formula	system	method	remark	result
ZnEt2 adsorbed on hydroxylated rutile SnO2(110), with 4.7 terminal OH and 4.7 bridging OH per nm²	coverage 0.78 per nm², intact	r2SCAN+rVV10	the gap nearly closes, so it's sensitive to the cell and method; at best metastable, as a reacted form is lower in r2SCAN+rVV10	adsorbate net charge from Bader analysis 0.01 e; change in vacuum level on adsorption 0.18 eV
indium zinc oxide (amorphous, 1 In per 3 Zn)	Zn atom (bonded to 4 O; to 5 O without the defect; 3.69 Å from the defect) at an O vacancy (charge 0; the missing O was bonded to 1 In and 3 Zn; nearest metals Zn at 1.5 Å, Zn at 1.5 Å, In at 2.1 Å, Zn at 2.5 Å and Zn at 3.0 Å)	r2SCAN	not checked against measurements; a learned potential made the glass; it may ionize in a larger cell; with the core hole its sign may differ	initial-state Zn 1s core-level binding energy shift relative to the Zn average in the defect-free film 0.41 eV; initial-state zinc 1s core-electron binding energy minus that of the same atom without the defect 0.05 eV